Zn2AsSe (P-4m2)
functional: r2SCAN meta-GGA
net magnetic moment μ: 0.00 μB/atom

LiIn2GeSb (I212121)
functional: r²SCAN+rVV10
net magnetic moment μ: 0.00 μB/atom